- Al₃N₂Sb (space group P3m1, no. 156): vdW-DF3-opt2 (remark: doubtful) DOS near E_F (about ±0.4 eV) 0.208 states/eV per atom